{"compound": "RbAgZrSeS2", "space_group": "Pnma", "method": "r2SCAN", "average volume per atom [Å³/atom]": 25.6}
{"compound": "orthorhombic perovskite LaGaO3", "method": "r2SCAN", "mass per unit volume [g/cm3]": 7.21, "energy relative to competing phases [meV per atom]": -16, "cohesive energy of the solid [eV per atom]": 6.02, "experiment": "density 7.208 g/cm³ (perovskite, from unit-cell volume)"}
{"compound": "YFeB4", "space_group": "Pbam", "method": "r2SCAN", "K0 [GPa]": 195}
{"compound": "InSiAsO6", "space_group": "P-31c", "system": "(11-24) surface", "method": "r2SCAN", "E_surf [J/m^2]": 1.48}